free-standing single layer of 1T-PtSe2 with one adsorbed aluminum atom by HSE (remark: depends on the cell's size; the same atoms are lower as another defect; a hybrid suits the metal reservoir poorly; not checked against measurements) → formation enthalpy of the neutral defect with respect to fcc Al 1.07 eV
quartz (SiO2) (P3221, trigonal), migration of the F interstitial, path: the lowest for long-range travel along one line, charge -1 by r²SCAN (remark: a rival form or path lies close; not checked against measurements) → lowest principal component of the activation elastic dipole tensor, transition state minus the orientation average of the ground state (positive if the crystal expands) -6.5 eV, intermediate principal value of the saddle-point elastic dipole tensor relative to the orientation-averaged ground state (positive = expansive) -1.6 eV, highest principal value of the activation elastic dipole tensor (saddle point minus orientation-averaged ground state, positive for expansion) 5.0 eV